{"compound": "diamond-cubic Ge", "space_group": "Fd-3m", "system": "substitutional S atom, at the measured lattice, charge 0, atom: Ge with 1 S at 2.38 Å and 3 Ge at 2.45 to 2.47 Å, 2.4 Å from the defect", "method": "r²SCAN ΔSCF", "remark": "such values missed their lab check; one k-point can split like atoms by about 0.3 eV; r2SCAN's shift here is over 25% off that measured for like bonds", "initial-state contribution to the Ge 2p core-level shift relative to the perfect crystal [eV]": 0.52}